First-principles data

formula	symmetry	functional	result
Zn2CoAsO6	C2/c	r2SCAN+U	electron m* at 17° relative to [101] 2.6 m₀; electron m* at 18° relative to [10−1] 6.3 m₀; effective mass of electrons along the crystallographic b axis 6.5 m₀
Na2SiS3	P21/c	DFT (r2SCAN)	electron mass 7° off the ab-plane normal 0.71 m₀; electron effective mass at 7° from the a axis 1.8 m₀; effective mass of electrons along the crystallographic b axis 2.9 m₀
sodium silver zinc fluoride Na₃Ag₃ZnF₈	R-3m, No. 166	DFT (r2SCAN)	electron effective mass in the ab plane 0.63 m₀; electron mass parallel to the c-axis 0.56 m₀
YPuNBr₃	C2/m, No. 12	r2SCAN+rVV10	effective mass of electrons along the crystallographic b axis 1.9 m₀; electron effective mass at 14° from the a axis 2.1 m₀; electron mass 14° off the ab-plane normal 5.6 m₀